compound & space group & method & volume [A^3/atom] \\
\hline
BrEu$_2$O$_2$ & C2/m & DFT (PBE) & 21.2 \\